First-principles data

* ZnPt5Co4 (No. 123), (110) face, 5.7 Å thick film: HSE06 hybrid DFT (remark: doubtful: the cells may be in different spin or electronic states, so their differences needn't come from the stated change) magnetic moment 1.1 μB/atom
* Ba3SrAu4 (Im-3m), neutral Ba vacancy, 32-atom cell: HSEsol N(E) within ~0.4 eV of E_F 0.627 states/eV per atom
* Bi2Se3 (No. 2), neutral Cu at an interstitial site, Bi-rich limit, 30-atom supercell: HSE06 hybrid DFT (remark: doubtful: it includes the strain energy of another functional's geometry) formation enthalpy 0.7 eV
* ZnRe2O8 (P-3m1), sheet, 1 layer: rev-vdW-DF2 VBM depth below vacuum 9.0 eV
* MgZn2Se3 (I-4m2), (100) surface, 8.1 Å film: r2SCAN+D3(BJ) electron affinity χ 3.5 eV
* MoWSi3C5 (No. 160), B substitutional on C (next to 1 Mo and 3 Si), substituted fraction x = 1/20: r2SCAN meta-GGA (remark: doubtful: the average over energy may be far from the value at the Fermi level itself, and can even change the other way) N(E) within ~0.4 eV of E_F 0.324 states/eV per atom
* Pd3Ta (No. 194), (10-11) face, 13.2 Å thick film: r2SCAN meta-GGA electron work function 4.2 eV
* HgCd7Se7Te (No. 8): AM05 calculated widest gap in the density of states around E_F 0.265 eV, calculated E_LUMO − E_HOMO 0.265 eV